MgNb/a-SiO2 interface
functional: r²SCAN
remark: a learned potential made the glass
effective work function: 3.49 eV
work function of the parted electrode: 3.33 eV
unrelaxed work of separation: 1.48 J/m²

rhodium(001) deposited on aluminum fluoride (11−20) (rhombohedral trifluoride type)
functional: r2SCAN+rVV10
remark: this method failed a lab check: a work of adhesion's change between two substrates
work of separation: 0.490 J/m²
work of adhesion (at most twice the metal's surface energy): 0.492 J/m²
contact angle: 147 degrees

silver indium selenide (103) with a calcium hydride bromide (001) overlayer
functional: r2SCAN+rVV10
work of separation: 0.158 J/m²
shortest distance across: 3.26 Å
interface dipole: -0.174 eV

interface of YLuO3 with PbZr0.75Ti0.25O3, (001) orientation, at the in-plane lattice constant of CaZrO3
functional: a dielectric-dependent hybrid with spin–orbit coupling
hole barrier from the first layer into the second: -0.520 eV
calculated first layer's gap: 6.36 eV
calculated second layer's gap: 2.98 eV

Mo5Ti [C2/m]
functional: r²SCAN
density: 9.36 g/cm³
energy above competing phases: 2 meV/atom
cohesive energy: 5.59 eV/atom
states at Fermi level: 0.53 per eV per atom

cubic tantalum nitride (100) with a CaTi2O4(001) overlayer
functional: r2SCAN+rVV10
work of separation: 2.05 J/m²
shortest distance across: 2.13 Å
contact potential: -0.282 eV

barium telluride (100) with an aluminum fluoride (01-12) overlayer
functional: r2SCAN+rVV10
work of separation: 0.643 J/m²
shortest distance across: 2.46 Å
interface dipole: 1.74 eV

Ba2ZrO4(110) on a zinc tin arsenide (101) substrate, fit 2
functional: r2SCAN+rVV10 with HSE06 band edges
valence offset (film less substrate): -2.12 eV
conduction offset (film less substrate): 1.84 eV

Pca21 HfO2(210) on Pmc21 AlGaN2(100) [wurtzite (11-20)]
functional: r2SCAN+rVV10 with HSE06 band edges
valence offset (film less substrate): -1.32 eV
conduction offset (film less substrate): 0.330 eV

GaBe2CuS4 [I-4]
functional: r²SCAN
volume: 16.3 Å³ per atom

tetragonal lead titanate (100) with a PtSn(10-11) overlayer
functional: r2SCAN+rVV10
shortest distance across: 2.16 Å
interface dipole: 0.890 eV

Mo(110) on BaWO4(101) (scheelite structure)
functional: r2SCAN+rVV10
remark: this method failed a lab check: a work of adhesion's change between two substrates
work of separation: 0.680 J/m²
work of adhesion (at most twice the metal's surface energy): 0.675 J/m²
contact angle: 143 degrees

indium phosphide (110) with a Nb5Se4(100) overlayer
functional: r2SCAN+rVV10
shortest distance across: 2.68 Å
interface dipole: -0.660 eV

BaO2H2(001) on a silicon(111) substrate
functional: r2SCAN+rVV10 with HSE06 band edges
valence offset (film less substrate): -2.54 eV
conduction offset (film less substrate): 2.82 eV

1L germanium monosulfide/aluminum(110) interface
functional: r2SCAN+rVV10 with HSE06 band edges
remark: the sheet didn't stay whole; this method failed a lab check: a barrier's change between two contacts, against spectra
electron barrier: 1.06 eV
hole barrier: 1.34 eV

bismuth telluride (0001) with a pentatitanium trisilicide (0001) overlayer
functional: r2SCAN+rVV10
remark: this method failed a lab check: work of separation
work of separation: 2.12 J/m²

germanium selenide (001) on a copper gallium diselenide (110) substrate
functional: r2SCAN+rVV10 with HSE06 band edges
valence offset (film less substrate): 0.156 eV
conduction offset (film less substrate): 0.124 eV

4H silicon carbide (10-10) on a silver gallium selenide (103) substrate
functional: r2SCAN+rVV10 with HSE06 band edges
valence offset (film less substrate): -0.615 eV
conduction offset (film less substrate): 1.14 eV

disilicon dinitride oxide (110) with a niobium(110) overlayer, fit 2
functional: r2SCAN+rVV10
remark: this method failed a lab check: work of separation
work of separation: 2.57 J/m²

zirconium disulfide (0001) on a silicon carbide (111)B [F-43m] substrate
functional: r2SCAN+rVV10 with HSE06 band edges
valence offset (film less substrate): -0.345 eV
conduction offset (film less substrate): -0.898 eV

Ir2Si on top of germanium(001)
functional: r2SCAN with HSE06 band edges
electron barrier: 0.804 eV
hole barrier: -0.152 eV

AuMn/a-HfO2 interface
functional: r²SCAN
remark: a learned potential made the glass
work function of the parted electrode: 4.64 eV
unrelaxed work of separation: 0.832 J/m²

copper indium sulfide (101) with a gadolinium indate (11-20) overlayer
functional: r2SCAN+rVV10
work of separation: 0.871 J/m²
shortest distance across: 2.11 Å
interface dipole: -1.14 eV

R-3 MnTiO3(01-12) on P41212 MgAs4(100)
functional: r2SCAN+rVV10
work of separation: 0.751 J/m²
shortest distance across: 1.93 Å
interface dipole: -0.580 eV

Al3Be on amorphous ZrO2
functional: r2SCAN with HSE06 band edges
remark: a learned potential made the glass; doubtful
hole barrier: 4.22 eV

titanium aluminide (101) deposited on zirconia(110) (polar orthorhombic hafnia structure)
functional: r2SCAN+rVV10
remark: this method failed a lab check: a work of adhesion's change between two substrates
work of separation: 1.96 J/m²
work of adhesion (at most twice the metal's surface energy): 1.96 J/m²
contact angle: 92.3 degrees

scandium nitride (100) with a cesium hexachloroplumbate(IV) (100) overlayer
functional: r2SCAN+rVV10
work of separation: 0.275 J/m²
shortest distance across: 2.76 Å
interface dipole: 0.599 eV

BaTi/a-Al2O3 interface
functional: r²SCAN
remark: a learned potential made the glass
work function of the parted electrode: 2.35 eV
unrelaxed work of separation: 2.49 J/m²

Pm-3m ScPd3(111) on R-3 NaBiO3(0001)
functional: r2SCAN+rVV10
remark: this method failed a lab check: work of separation
work of separation: 3.40 J/m²

copper(001) deposited on lithium chloride (001) (rock salt type)
functional: r2SCAN+rVV10 with HSE06 band edges
electron barrier: 3.70 eV

aluminum tantalate (010) with a tetragonal germanium dioxide (100) overlayer, fit 2
functional: r2SCAN+rVV10
work of separation: 0.671 J/m²
shortest distance across: 1.77 Å
interface dipole: 0.417 eV

Ir(111) on Bi2O3(010) (bismite structure)
functional: r2SCAN+rVV10
remark: this method failed a lab check: a work of adhesion's change between two substrates
work of separation: 1.07 J/m²
work of adhesion (at most twice the metal's surface energy): 1.07 J/m²
contact angle: 129 degrees